ferroelectric orthorhombic hafnium dioxide, La-Zr pair (LaHf–ZrHf); PBE0; E_bind (positive = bound) for (La_Hf-Zr_Hf)⁰ formed from La_Hf⁰ + Zr_Hf⁰: 0.01 eV; E_bind (positive = bound) for (La_Hf-Zr_Hf)⁻ formed from La_Hf⁻ + Zr_Hf⁰: 0.01 eV